DFT results

cotunnite-type MnF2 (Pnma), (001) surface, 6.9 Å film | r²SCAN+rVV10 (remark: not the ground state; doubtful: the cells may differ in a second way, such as a distortion that only some of them made, so their differences needn't come from the stated change) | theoretical band gap Eg 2.57 eV [experiment: bulk MnF2 (rutile, P42/mnm): band gap 9.0 eV]
Y3Ni2Zn (P4/mmm), (101) facet, film thickness 6.5 Å | HSE | work function 3.45 eV